Simulation summary

According to r²SCAN, V3Cr2W7 [Immm] (remark: without LO-TO splitting) has a highest phonon wavenumber at q = 0 (without LO–TO splitting) of 326 cm⁻¹.
At the GGA-PBEsol level, RuHf$_{2}$Zr [P4mm] shows an intrinsic resistivity at 300 K of 32.2 micro-ohm cm.
At the r²SCAN level, PtLa [P6$_{3}$/mmc] shows a ΔH$_{f}$ of -1.23 eV per atom. In experiments on PtLa (Cmcm), the formation enthalpy is -199 kJ/mol (298 K, high temperature calorimetry).
According to HSE, Zn$_{3}$PbTe$_{4}$ [R3m] has a density of 5.779 g/cm³, an average nearest-neighbor distance ⟨d$_{NN}$⟩ of 2.718 angstrom, a lattice constant a of 4.388 angstrom, a cell length c of 47.23 angstrom and an average distance from the Pb site to its 4 nearest neighbors of 3.139 angstrom.